DFT results

MgZr2Pt9 in P4/mmm / r2SCAN meta-GGA / E_f: -0.98 eV per atom